DFT results

| crystal | space group | case | method | result | expt. |
|---|---|---|---|---|---|
| TlIn3SbBi3 | Amm2 | - | GGA-PBE | electronic density of states near the Fermi level (within about 0.2 eV) 0.318 states/eV per atom | - |
| Ti3GeO8 | Pm | -2% uniaxial strain along [010] | GGA-PBEsol | longest Ge–neighbour distance in the first coordination sphere 1.887 angstrom; average transverse strain 0.325 % | - |
| WTe3O12 | Pmm2 | - | rev-vdW-DF2 | cell volume per atom 12.0 Å³/atom | - |
| K2SeBr6 | Fm-3m | - | r²SCAN | a-axis length 10.48 angstrom; mass per unit volume 3.668 g/cm³; nearest-neighbor distance averaged over all atoms 2.829 angstrom; minimum first-shell distance around Se 2.578 angstrom; longest Se–neighbour distance in the first coordination sphere 2.578 angstrom | a = 10.38 Å (K2PtCl6 type (J1_1)) |